Simulation summary

Q: What does RPBE against the same structure relaxed again give for γ-Si₃N₄ (compare: structure)?
A: The relative energy ΔE_RPBE with respect to the trial's reported lower-energy structure is 170 meV per atom.